DFT results

Q: What does PBEsol+DMFT give for NbSi5C6 in P3m1?
A: The max. long-lived d moment (PM state) is 0.164 Bohr magnetons, the largest instantaneous d-shell magnetic moment is 1.634 Bohr magnetons and the ratio of the quasiparticle effective mass to the band mass is 1.084.

Q: What does PBEsol+DMFT give for Hf2WPd in Cmmm?
A: The max. long-lived d moment (PM state) is 0.012 Bohr magnetons, the largest instantaneous d-shell magnetic moment is 0.793 Bohr magnetons and the ratio of the quasiparticle effective mass to the band mass is 1.004.

Q: What does PBEsol+DMFT give for VTaGe4 in C2/m?
A: The max. long-lived d moment (PM state) is 0.203 Bohr magnetons, the largest instantaneous d-shell magnetic moment is 1.901 Bohr magnetons and the ratio of the quasiparticle effective mass to the band mass is 1.147.

Q: What does PBEsol+DMFT give for L21 Ni₂CuSb?
A: The max. long-lived d moment (PM state) is 0.037 Bohr magnetons, the largest instantaneous d-shell magnetic moment is 0.920 Bohr magnetons and the ratio of the quasiparticle effective mass to the band mass is 1.236.